Calculated properties

crystal; symmetry; method; incompressibility [GPa]
tetragonal AgAlLaY; P4mm; PET-OMat-S (machine-learned potential); 54
CsKZn2P2; P-3m1; PBEsol; 40